crystal  system  method  computed band gap Eg [eV]  observed
wurtzite AlN  external pressure of 6 GPa  GW (G0W0@PBEsol)  6.05  AlN (P63mc) at ambient pressure: band gap 6.02 eV